First-principles data

LDA predicts that Si₃V₂CN₄ (R3̄m) has a heat of formation of -0.65 eV atom⁻¹.

LDA gives wurtzite SiGe an atomic volume of 20.6 Å³ per atom.

GGA-PBE gives Mo2CoNiSi2 (R-3m) a density of states N(E) averaged over approximately EF ± 0.2 eV of 0.660 states/eV per atom.

GGA-PBE predicts that TbCoIn2Ga2 (Cmcm) has a heat of formation of -0.28 eV atom⁻¹.